DFT results

Q: What does r2SCAN give for Ca5P3H (space group P6_3/mcm, No. 193)?
A: The static εr is 32.2.

Q: What does r²SCAN+rVV10 and HSE06 give for Yb(OH)2Cl (space group P2_1/m, No. 11)?
A: The static εr is 10.2.

Task: estimate the r2SCAN result for Y2MgF8 (space group C2/m).
Answer: static εr 8.3

Q: What does r2SCAN give for NaZnMoO4(OH) (space group Pnma, No. 62)?
A: The static εr is 10.2.

Task: estimate the r²SCAN and r²SCAN+rVV10 result for Ge2O3(SO4) (space group Pmn2_1, No. 31).
Answer: static εr 5.1

Q: What does r²SCAN and HSE06 give for delafossite YbAgO2?
A: The static εr is 8.9.

Task: estimate the r2SCAN result for SnGeSi2 (space group I-42d, No. 122).
Answer: static εr 14.3

Task: estimate the r2SCAN result for Ba2Nb2O7 (space group C2/m, No. 12).
Answer: static εr 8.0

Task: estimate the r²SCAN+U and HSE06 result for Cr3(P2O7)2 (space group P-1).
Answer: static εr 6.8

Q: What does r2SCAN give for KReO4 (space group I41/a)?
A: The static εr is 5.1.

Q: What does r²SCAN+U and HSE06 give for MgCoO3 (space group P-1, No. 2)?
A: The static εr is 11.6.

Q: What does r2SCAN give for BaAgSF (space group P4/nmm, No. 129)?
A: The static εr is 15.9.

Task: estimate the r2SCAN result for TlBS3 (space group P2_1/c, No. 14).
Answer: static εr 19.6

Q: What does r2SCAN give for double perovskite barium zinc tungstate?
A: The static εr is 32.0.
Experimentally, Ba2ZnWO6 (Fm-3m) has a static permittivity of 28.1 (ceramic, at 8 GHz, sintered at 1340 C).

Task: estimate the r2SCAN result for RbScHBP2O9 (space group P-1, No. 2).
Answer: static εr 6.7

Q: What does r²SCAN and r²SCAN+rVV10 give for RbCaAs (space group P4/nmm, No. 129)?
A: The static εr is 10.9.

Task: estimate the r2SCAN result for HfZrO4 (space group I41md).
Answer: static εr 30.3
Experiment gives Hf0.5Zr0.5O2 (alloy, mixed orthorhombic/tetragonal) a static permittivity of 36 (298 K, 10 nm ALD film, oxygen-rich (10 s ozone dose), 1 kHz, zero bias, small-signal capacitance).

Q: What does r2SCAN give for SrIn2SnO6 (space group R-3, No. 148)?
A: The static εr is 9.1.

Task: estimate the r2SCAN result for In3GaO6 (space group Cmc2_1, No. 36).
Answer: static εr 14.2

Task: estimate the r²SCAN and HSE06 result for BaRuO4 (space group P2_1/c, No. 14).
Answer: static εr 12.8

Q: What does r2SCAN give for RhSbP (space group P2_1/c, No. 14)?
A: The static εr is 31.4.

Task: estimate the r²SCAN and HSE06 result for Gd2ZnTiO6 (space group P21/c).
Answer: static εr 31.3

Q: What does r²SCAN and HSE06 give for SrVTeO6 (space group P-31c, No. 163)?
A: The static εr is 11.9.

Task: estimate the r²SCAN and HSE06 result for Gd(SeO3)Cl (space group Pnma, No. 62).
Answer: static εr 8.7

Q: What does r2SCAN give for LiLa2SbO6 (space group P21/c)?
A: The static εr is 21.4.

Task: estimate the r²SCAN and HSE06 result for Na5PuO6 (space group C2/m, No. 12).
Answer: static εr 11.3

Task: estimate the r2SCAN result for Si(SeO3)2 (space group P2_1/c, No. 14).
Answer: static εr 7.1

Q: What does r2SCAN give for Li2In2SiS6 (space group Cc, No. 9)?
A: The static εr is 8.9.

Q: What does r²SCAN and r²SCAN+rVV10 give for NiAs-type magnesium telluride?
A: The static εr is 17.6.
When MgTe (β, wurtzite, P63mc) is measured, the static permittivity is 6.1.

Task: estimate the r²SCAN+U and HSE06 result for beta-cobalt tetraborate.
Answer: static εr 9.0

Q: What does r²SCAN and r²SCAN+rVV10 give for Ag2AsPSe4 (space group P1)?
A: The static εr is 9.8.

Task: estimate the r2SCAN result for Na4B2O5 (space group C2/c, No. 15).
Answer: static εr 6.1